Q: What does r²SCAN give for an oxygen–lanthanum divacancy ($\mathrm{V_{O}}$–$\mathrm{V_{La}}$) in hexagonal lanthana (lowest-energy configuration for each charge state) (remark: not checked against measurements)?
A: The lowest diagonal component of the elastic dipole tensor in its principal axes, for charge state -1 and a Fermi level at the valence band edge (positive if it swells the crystal) is 4.3 eV, the intermediate principal double-force moment of the defect (elastic dipole, positive = expansive), charge -1, Fermi level at the top of the valence band is 5.5 eV and the largest elastic dipole eigenvalue at charge -1, Fermi energy at the valence-band maximum (positive if the lattice expands) is 6.6 eV.

Q: What does r²SCAN give for Fe incorporated on the Ga sublattice ($\mathrm{Fe_{Ga}}$) in wurtzite gallium(III) nitride (#186) (lowest-energy configuration for each charge state) (remark: not checked against measurements)?
A: The P$_{min}$ (q = 0), lowest principal value of the elastic dipole tensor P$_{ij}$ (P > 0 for expansion) is 0.9 eV, the median of the three elastic dipole tensor eigenvalues for the defect with charge 0 (positive when the crystal tends to expand) is 1.2 eV and the largest principal value of the elastic dipole tensor in charge state 0 (positive for lattice expansion) is 1.2 eV.

Task: estimate the DD-r2SCAN result for the O-C pair ($\mathrm{O_{N}}$–$\mathrm{C_{N}}$) in beta-silicon nitride (#176) (lowest-energy configuration for each charge state) (remark: the pair may not be bound; the supercell may bias an open shell's anisotropy; not checked against measurements).
Answer: lowest diagonal component of the elastic dipole tensor in its principal axes, for charge state +1 and a Fermi level at the valence band edge (positive if it swells the crystal) 2.1 eV, intermediate principal double-force moment of the defect (elastic dipole, positive = expansive), charge +1, Fermi level at the top of the valence band 5.3 eV and largest elastic dipole eigenvalue at charge +1, Fermi energy at the valence-band maximum (positive if the lattice expands) 5.7 eV

Q: What does r²SCAN give for an oxygen divacancy ($\mathrm{V_{O}}$–$\mathrm{V_{O}}$) in C-type scandia (lowest-energy configuration for each charge state) (remark: not checked against measurements)?
A: The P$_{min}$ (q = 0), lowest principal value of the elastic dipole tensor P$_{ij}$ (P > 0 for expansion) is -0.9 eV, the median of the three elastic dipole tensor eigenvalues for the defect with charge 0 (positive when the crystal tends to expand) is -0.1 eV and the largest principal value of the elastic dipole tensor in charge state 0 (positive for lattice expansion) is 1.9 eV.

Task: estimate the r²SCAN result for a Mn interstitial ($\mathrm{Mn_{i}}$) in zinc-blende SiGe (#216) (ordered alloy, lowest-energy configuration along the migration path) (remark: not checked against measurements).
Answer: lowest diagonal component of the elastic dipole tensor in its principal axes, for charge state +1 and a Fermi level at the valence band edge (positive if it swells the crystal) 3.7 eV, intermediate principal double-force moment of the defect (elastic dipole, positive = expansive), charge +1, Fermi level at the top of the valence band 4.9 eV and largest elastic dipole eigenvalue at charge +1, Fermi energy at the valence-band maximum (positive if the lattice expands) 4.9 eV

Q: What does r²SCAN give for Mg on Al's site next to a vacancy of Al in wurtzite AlN (P63mc) (in its lowest form at each charge) (remark: the spin is unsure; not checked against measurements)?
A: The lowest diagonal component of the elastic dipole tensor in its principal axes, for charge state -1 and a Fermi level at the valence band edge (positive if it swells the crystal) is 3.6 eV, the intermediate principal double-force moment of the defect (elastic dipole, positive = expansive), charge -1, Fermi level at the top of the valence band is 15.6 eV and the largest elastic dipole eigenvalue at charge -1, Fermi energy at the valence-band maximum (positive if the lattice expands) is 15.9 eV.

Q: What does RPBE give for Ag on a lattice site ($\mathrm{Ag_{Co}}$) in alpha-cobalt (remark: this method missed its lab check)?
A: The lowest eigenvalue of the elastic dipole tensor (positive for lattice expansion) is 8.6 eV, the second-largest principal component of the elastic dipole tensor (positive if the defect expands the lattice) is 8.8 eV and the largest eigenvalue of the defect force-dipole tensor (positive when the defect expands the lattice) is 8.8 eV.

Q: What does DD-r2SCAN give for Al incorporated on the C sublattice ($\mathrm{Al_{C}}$) in 4H-silicon carbide (lowest-energy configuration for each charge state) (remark: the same atoms are lower as another defect; the spin is unsure; not checked against measurements)?
A: The lowest diagonal component of the elastic dipole tensor in its principal axes, for charge state +1 and a Fermi level at the valence band edge (positive if it swells the crystal) is 22.0 eV, the intermediate principal double-force moment of the defect (elastic dipole, positive = expansive), charge +1, Fermi level at the top of the valence band is 22.0 eV and the largest elastic dipole eigenvalue at charge +1, Fermi energy at the valence-band maximum (positive if the lattice expands) is 30.7 eV.

Task: estimate the r²SCAN result for Mg incorporated on the Hf sublattice ($\mathrm{Mg_{Hf}}$) in HZO (HfZrO$_{4}$) (#7) (alloy with ordered site occupancies, energetically preferred defect structure taken separately for each charge) (remark: the supercell may bias an open shell's anisotropy; not checked against measurements).
Answer: lowest diagonal component of the elastic dipole tensor in its principal axes, for charge state -1 and a Fermi level at the valence band edge (positive if it swells the crystal) -3.0 eV, intermediate principal double-force moment of the defect (elastic dipole, positive = expansive), charge -1, Fermi level at the top of the valence band 2.8 eV and largest elastic dipole eigenvalue at charge -1, Fermi energy at the valence-band maximum (positive if the lattice expands) 5.0 eV

Q: What does HSE06 give for Y incorporated on the Sn sublattice ($\mathrm{Y_{Sn}}$) in rutile stannic oxide (lowest-energy configuration for each charge state) (remark: the supercell may bias an open shell's anisotropy; not checked against measurements)?
A: The lowest diagonal component of the elastic dipole tensor in its principal axes, for charge state +1 and a Fermi level at the valence band edge (positive if it swells the crystal) is 6.8 eV, the intermediate principal double-force moment of the defect (elastic dipole, positive = expansive), charge +1, Fermi level at the top of the valence band is 18.6 eV and the largest elastic dipole eigenvalue at charge +1, Fermi energy at the valence-band maximum (positive if the lattice expands) is 20.6 eV.

Task: estimate the DD-r2SCAN result for a Si vacancy ($\mathrm{V_{Si}}$) in hafnon (hafnium orthosilicate) (lowest-energy configuration for each charge state) (remark: the same atoms are lower as another defect; the supercell may bias an open shell's anisotropy; not checked against measurements).
Answer: P$_{min}$ (q = 0), lowest principal value of the elastic dipole tensor P$_{ij}$ (P > 0 for expansion) -3.1 eV, median of the three elastic dipole tensor eigenvalues for the defect with charge 0 (positive when the crystal tends to expand) 7.1 eV and largest principal value of the elastic dipole tensor in charge state 0 (positive for lattice expansion) 13.5 eV

Q: What does PBEsol give for Nb incorporated on the Al sublattice ($\mathrm{Nb_{Al}}$) in C16 copper dialuminide (remark: not checked against measurements)?
A: The lowest eigenvalue of the elastic dipole tensor (positive for lattice expansion) is -1.4 eV, the second-largest principal component of the elastic dipole tensor (positive if the defect expands the lattice) is 0.4 eV and the largest eigenvalue of the defect force-dipole tensor (positive when the defect expands the lattice) is 1.2 eV.